First-principles data

[DFT (r2SCAN)] Ta3B2S (P6_3/mmc, No. 194): main component V_zz of the EFG tensor at B = 0.40 ×10²¹ V/m², asymmetry parameter of the electric field gradient at B = 0.00, B quadrupolar coupling magnitude = 0.395 MHz, highest-frequency B NQR line = 0.198 MHz, main component V_zz of the EFG tensor at S = 2.60 ×10²¹ V/m², asymmetry parameter of the electric field gradient at S = 0.00
[r2SCAN+U shifted to the HSE06 gap] Cs2UI4F2 (C2/m, No. 12): direct absorption edge (α = 1 μm⁻¹) = 4.53 eV, calculated absorption onset relative to the band gap = 1.15 eV, direct absorption edge (α = 10 μm⁻¹) = 4.72 eV, direct optical absorption coefficient α at λ = 589 nm = 0.00 per μm, photovoltaic efficiency limit of a 0.5 μm film from direct optical transitions = 0.1 %
[r2SCAN+rVV10] Cs2Li3Br5 (C2/m, No. 12): modulus of elasticity in shear = 9.2 GPa, elastic modulus = 23.7 GPa, Poisson's ratio = 0.28, mass density = 3.75 g cm⁻³, bulk modulus of elasticity = 18.0 GPa, universal anisotropy index A^U = 0.41
[r2SCAN+rVV10] KGdSiS4 (P2_1, No. 4): minimum silicon–sulfur bond distance d_min = 2.09 angstrom, minimum gadolinium–sulfur bond distance d_min = 2.79 angstrom, minimum potassium–sulfur bond distance d_min = 3.18 angstrom